| compound | space group | measured | theory | result |
|---|---|---|---|---|
| Rb3SO4F | P-43m | - | SevenNet-l3i5 (machine-learned potential) | shear modulus (Hill average) 13.93 GPa; Young's modulus (Hill average) 35.40 GPa; elastic constant C11 42.08 GPa; elastic constant C12 17.47 GPa; elastic constant C44 15.14 GPa; Poisson's ratio (Hill average) 0.270 |
| Pt2AgCu | P4mm | - | EAM (force field) | shear modulus (Hill average) 56.75 GPa; Young's modulus (Hill average) 153.3 GPa; elastic constant C11 280.2 GPa; elastic constant C12 120.3 GPa; elastic constant C13 144.7 GPa; elastic constant C33 187.0 GPa |
| SrPtSO6 | P312 | - | MACE-MPA-0 (machine-learned potential) | shear modulus (Hill average) 56.69 GPa; Young's modulus (Hill average) 145.7 GPa; elastic constant C11 258.4 GPa; elastic constant C12 100.7 GPa; elastic constant C13 55.54 GPa; elastic constant C33 139.8 GPa |
| TiAuZn | P63/mmc | - | MACE-MPA-0 (machine-learned potential) | shear modulus (Hill average) 34.74 GPa; Young's modulus (Hill average) 95.56 GPa; Poisson's ratio (Hill average) 0.375; longitudinal speed of sound in a polycrystal 4.089 km/s; transverse speed of sound in a polycrystal 1.827 km/s; elastic Debye temperature 241.1 K |
| CuSnAsSb | R3m | - | SevenNet-l3i5 (machine-learned potential) | shear modulus (Hill average) 12.67 GPa; Young's modulus (Hill average) 35.16 GPa; elastic constant C11 77.07 GPa; elastic constant C12 45.25 GPa; elastic constant C13 36.39 GPa; elastic constant C33 78.60 GPa |
| ordered PdIn0.5Ga0.5 | P4/mmm | - | SevenNet-l3i5 (machine-learned potential) | shear modulus (Hill average) 11.78 GPa; Young's modulus (Hill average) 34.23 GPa; elastic constant C11 129.8 GPa; elastic constant C12 124.9 GPa; elastic constant C13 110.8 GPa; elastic constant C33 134.0 GPa |
| LaLu2Zn | P4mm | - | PET-OMat-S (machine-learned potential) | shear modulus (Hill average) 22.93 GPa; Young's modulus (Hill average) 58.57 GPa; elastic constant C11 69.35 GPa; elastic constant C12 27.59 GPa; elastic constant C13 35.32 GPa; elastic constant C33 58.61 GPa |
| La2AsTe | R3m | - | SevenNet-0 (machine-learned potential) | shear modulus (Hill average) 21.07 GPa; Young's modulus (Hill average) 55.48 GPa; elastic constant C11 70.98 GPa; elastic constant C12 36.13 GPa; elastic constant C13 38.96 GPa; elastic constant C33 85.16 GPa |
| Zr2TiCu | P4/mmm | - | PET-OMAD-S (machine-learned potential) | shear modulus (Hill average) 34.79 GPa; Young's modulus (Hill average) 93.76 GPa; elastic constant C11 138.8 GPa; elastic constant C12 75.81 GPa; elastic constant C13 92.31 GPa; elastic constant C33 124.3 GPa |
| PtCu3 | Pmmm | - | PET-OMAD-S (machine-learned potential) | shear modulus (Hill average) 52.38 GPa; Young's modulus (Hill average) 142.9 GPa; Poisson's ratio (Hill average) 0.364; longitudinal speed of sound in a polycrystal 4.347 km/s; transverse speed of sound in a polycrystal 2.011 km/s; elastic Debye temperature 291.7 K |
| YAlWO6 | P312 | - | PET-MAD-S 1.6 (machine-learned potential) | shear modulus (Hill average) 82.29 GPa; Young's modulus (Hill average) 211.9 GPa; elastic constant C11 326.4 GPa; elastic constant C12 131.8 GPa; elastic constant C13 106.5 GPa; elastic constant C33 204.4 GPa |
| Cd3Zn4O7 | R3m | - | GGA-PBEsol | shear modulus (Hill average) 24.29 GPa; Young's modulus (Hill average) 68.30 GPa; elastic constant C11 156.9 GPa; elastic constant C12 93.35 GPa; elastic constant C13 95.01 GPa; elastic constant C33 220.0 GPa |
| Cs2AuBr | R3m | - | PET-MAD-S 1.6 (machine-learned potential) | shear modulus (Hill average) 5.27 GPa; Young's modulus (Hill average) 13.45 GPa; elastic constant C11 14.60 GPa; elastic constant C12 7.20 GPa; elastic constant C13 7.03 GPa; elastic constant C33 19.18 GPa |
| Mg2NbRh4In | P4/mmm | - | GGA-PBEsol | shear modulus (Hill average) 70.94 GPa; Young's modulus (Hill average) 187.2 GPa; elastic constant C11 275.9 GPa; elastic constant C12 97.06 GPa; elastic constant C13 151.2 GPa; elastic constant C33 205.1 GPa |
| AgCaYF6 | P3 | - | r²SCAN | shear modulus (Hill average) 40.01 GPa; Young's modulus (Hill average) 105.4 GPa; elastic constant C11 141.9 GPa; elastic constant C12 73.30 GPa; elastic constant C13 66.88 GPa |
| PbGe4SiN8 | R3m | - | GGA-PBEsol | shear modulus (Hill average) 143.9 GPa; Young's modulus (Hill average) 352.6 GPa; elastic constant C11 430.6 GPa; elastic constant C12 123.3 GPa; elastic constant C13 92.84 GPa |
| MgGeO3 (magnesium metagermanate) | C2/m | MgGeO3 (ilmenite structure, R-3): longitudinal speed of sound 7.97 km/s (polycrystal), transverse speed of sound 4.21 km/s (polycrystal) | rigid-ion Morse (force field) | shear modulus (Hill average) 66.73 GPa; Young's modulus (Hill average) 169.7 GPa; Poisson's ratio (Hill average) 0.272; longitudinal speed of sound in a polycrystal 6.997 km/s; transverse speed of sound in a polycrystal 3.919 km/s; elastic Debye temperature 582.6 K |
| AgAlSSe | I212121 | - | GGA-PBEsol | shear modulus (Hill average) 12.72 GPa; Young's modulus (Hill average) 35.88 GPa; Poisson's ratio (Hill average) 0.411; longitudinal speed of sound in a polycrystal 4.280 km/s; transverse speed of sound in a polycrystal 1.665 km/s |
| K2MgGeS4 | I-42m | - | GGA-PBEsol | shear modulus (Hill average) 15.64 GPa; Young's modulus (Hill average) 39.53 GPa; elastic constant C11 51.07 GPa; elastic constant C12 11.74 GPa; elastic constant C13 10.01 GPa; elastic constant C33 93.17 GPa |
| Ga2Te5 (digallium pentatelluride) | Cmc21 | - | PET-OMat-S+D3(BJ) (machine-learned potential) | shear modulus (Hill average) 13.61 GPa; Young's modulus (Hill average) 33.82 GPa; Poisson's ratio (Hill average) 0.242 |
| CdHg4STe4 | Imm2 | - | PET-MAD-S 1.6 (machine-learned potential) | shear modulus (Hill average) 12.85 GPa; Young's modulus (Hill average) 34.94 GPa; Poisson's ratio (Hill average) 0.360; longitudinal speed of sound in a polycrystal 2.843 km/s; transverse speed of sound in a polycrystal 1.331 km/s; elastic Debye temperature 138.6 K |
| HgZnSeTe | Cc | - | PET-OMAD-S (machine-learned potential) | shear modulus (Hill average) 17.97 GPa; Young's modulus (Hill average) 48.10 GPa; Poisson's ratio (Hill average) 0.338; longitudinal speed of sound in a polycrystal 3.241 km/s; transverse speed of sound in a polycrystal 1.603 km/s; elastic Debye temperature 176.3 K |
| Rb4AuBr3 | Cmmm | - | GGA-PBEsol | shear modulus (Hill average) 6.43 GPa; Young's modulus (Hill average) 16.58 GPa; Poisson's ratio (Hill average) 0.289; longitudinal speed of sound in a polycrystal 2.325 km/s; transverse speed of sound in a polycrystal 1.266 km/s |
| Co4Sb3AsS4 | P1 | - | GGA-PBEsol | shear modulus (Hill average) 96.42 GPa; Young's modulus (Hill average) 235.5 GPa; highest zone-centre vibration of the computed cell 376.9 cm⁻¹; energy of mixing from CoAsS and CoSbS in the Pca21 structure 17.58 meV/atom; Poisson's ratio (Hill average) 0.221; longitudinal speed of sound in a polycrystal 6.121 km/s |